Computed values

C impurity at an interstitial site in the Σ75 asymmetric GB of fcc Cu, θ = 52.2°, (3 -4 0)/(2 -11 10), site at rank 3 of 70 in descending stability according to a machine-learned interatomic potential, solute atoms per area 1.04 nm⁻² | LAK + Landauer transport (remark: the same calculation in r2SCAN missed its lab check on pure metals' clean boundaries; may depend on the cell's size; may not be converged) | change in specific resistance relative to the clean grain boundary: 0.081 fΩ m² | specific resistance: 0.282 fΩ m² | mean electron reflection probability: 24.8 % | G/A (Landauer): 0.8773 ×10¹⁵ S/m²
F⁻ formation from gaseous BF3(OH2) by electron-induced ion-pair dissociation, leaving BF2(OH2)⁺ | PBE0-D3(BJ)//ωB97X-D3(BJ) (remark: not checked against measurements) | thermochemical threshold at 0 K: 9.75 eV
Rh6SrAs4 [P-6m2], relaxed using the r2SCAN functional | LAK | ρλ along the a axis at constant λ: 19.0 ×10⁻¹⁶ Ω m² | ρ₀λ product along c (constant mean free path approximation): 18.5 ×10⁻¹⁶ Ω m² | ρ·λ (constant-MFP model, with ρ taken as 3/Tr σ): 18.8 ×10⁻¹⁶ Ω m²
reaction Ni(CH2CHCH2)Cp(g) + 3 AlH3(N(CH3)3)(g) → NiAl3(s) + 3/2 CpH(g) + 3 N(CH3)3(g) + 4 H2(g) + 1/2 CH4(g) | rev-vdW-DF2 (remark: this method missed its lab check, putting depositions too far uphill) | electronic reaction energy ΔE_r: -2.42 eV | free energy change of the reaction at 200 °C, 1 bar of each gas: -5.40 eV | free energy change of the reaction at 300 °C, 1 bar of each gas: -5.99 eV | free energy change of the reaction at 400 °C, 1 bar of each gas: -6.59 eV
amorphous SiO2 with 4.1 OH/nm², reaction O-H* + Ta(NMe2)5 → O-Ta(NMe2)4* + HNMe2 (Ta(NMe2)5 = pentakis(dimethylamido)tantalum) at a full inhibitor layer of acetic acid (bound by AcOH + OH* → C2H3O2* + H2O; 3.4 per nm²), lateral cell area: 1.45 nm² | r2SCAN+rVV10 (remark: one patch of a glass that a learned potential made; the slab has a lower form) | reacting H-N distance at the transition state: 1.01 Å | reacting Ta-O distance at the transition state: 2.58 Å | reacting O-H distance at the transition state: 2.17 Å | reacting Ta-N distance at the transition state: 2.97 Å
reaction AlH3(N(CH3)3)* → AlH2(N(CH3)3)* + H* on Al-terminated RuAl(100) precovered with 22.3 Ru per nm², simulation cell of 1.07 nm² in the surface plane | harmonic transition-state theory on rev-vdW-DF2 (remark: this method missed its lab check on clean surfaces' barriers; a bond is so stretched that an adsorbate may be little more than its pieces; the program warned about an electronic state; a pose with a barely broken bond is lower; an adsorbed state may be short-lived; it may split as it lands; the layer is metastable; may be too fast, as any rise to the separated fragments isn't counted) | lg(k_fwd/s⁻¹) at 200 °C: 12.2 | lg(k_fwd/s⁻¹) at 300 °C: 12.3 | lg(k_fwd/s⁻¹) at 400 °C: 12.5
H-covered Ge(110), reaction SnH4(g) + H* → SnH3* + H2(g) (exchange with a surface group; the two bonds swap partners) at a surface Ge atom, 1.36 nm² cell | transition-state theory on ωB97M-V//r2SCAN+rVV10 (remark: not checked against measurements) | log10 of the rate in s⁻¹ per unoccupied site for gas-phase reactant at 1 Torr crossing the barrier at 300 °C: -15.6 | log10 of the rate in s⁻¹ per unoccupied site for gas-phase reactant at 1 Torr crossing the barrier at 400 °C: -12.8 | log10 of the rate in s⁻¹ per unoccupied site for gas-phase reactant at 1 Torr crossing the barrier at 500 °C: -10.7 | log k (base 10, s⁻¹) referenced to the adsorbed state, T = 300 °C: -7.9 | log k (base 10, s⁻¹) referenced to the adsorbed state, T = 400 °C: -4.9
reaction Ru(C6H6)(chd)* → Ru(cyclo[CCHCHCHCHCH])(chd)* + H* on Ru(0001) precovered with 3.8 CO per nm², 1.59 nm² cell, chd: 1,3-cyclohexadiene | rev-vdW-DF2 (remark: this method missed its lab check on clean surfaces' barriers) | reaction barrier measured from the adsorbed reactant: 0.92 eV | E_a,rev (from separately adsorbed products): 3.24 eV